DFT results

Crystal; Case; Functional; Remark; Result
Mo(CO)2(NO)* → Mo(CO)(NO)* + CO* on Mo(321); -; r2SCAN+rVV10//rev-vdW-DF2; this method puts whole depositions too far uphill; reaction energy at infinite separation of the adsorbed species 0.01 eV
transfer of C2H4 from adsorbed Ru(C2H4) to the Ru(10-11) surface, leaving a Ru adatom; -; optB88-vdW//rev-vdW-DF2; this method puts whole depositions too far uphill; reaction energy at infinite separation of the adsorbed species -0.01 eV
reaction N2* → 2 N* on Si-terminated tetragonal MoSi2(112) precovered with 16.9 Si per nm²; cell cross-section 1.24 nm^2; optB88-vdW//rev-vdW-DF2; "not checked against measurements; the surface itself rearranges; the layer rearranges into a lower form than its reference; the layer has a lower arrangement that the search missed"; reaction energy at infinite separation of the adsorbed species -1.46 eV
amorphous InGaZnO4 with an unpassivated surface; "etch step *Zn + *OH + HCl(g) → *Zn-Cl + H2O(g) (HCl turning OH into H2O, with its Cl going to Zn; once the site has reacted with 1 HCl), 1.16 nm^2 surface supercell"; rev-vdW-DF2//r2SCAN+rVV10; "not checked against measurements; one patch of a glass that a learned potential made"; energy of the separated products relative to the separated reactants 0.39 eV
the reaction CH2NC(CH3)NC* → CHNC(CH3)NC* + H* on Ir(111); -; RPBE//rev-vdW-DF2; not checked against measurements; reaction energy at infinite separation of the adsorbed species -0.11 eV
the reaction HfHN* → HfH* + N* on Hf/N-terminated HfN(100); -; rev-vdW-DF2; "this method puts whole depositions too far uphill; the program warned about an electronic state"; reaction energy at infinite separation of the adsorbed species 2.87 eV
amorphous HfO2 with 6.7 OH per nm²; etch step *Hf + *OH + HI(g) → *Hf-I + H2O(g) (HI turning OH into H2O), 1.19 nm² cell; r2SCAN+rVV10; "not checked against measurements; one patch of a glass that a learned potential made"; "energy of the separated products relative to the separated reactants -0.55 eV; minimum ΔE_rxn over the sites sampled (separated reactants → separated products) -0.65 eV; energy of the adsorbed products relative to the separated reactants, before desorption -1.40 eV; energy change on desorption of the gaseous product 0.85 eV"
Br-terminated Si(111) with one Br per top-layer Si atom; etch step (*Si)3SiBr + H(g) → Si-H-Si, with the radical bridging the two atoms whose bond has parted (H• breaking the Si-Si back bond), 1.15 nm^2 surface supercell; HSE06-D3(BJ)//r2SCAN+rVV10; "not checked against measurements; its electronic state is in doubt"; ΔE_rxn (separated reactants → product) -0.41 eV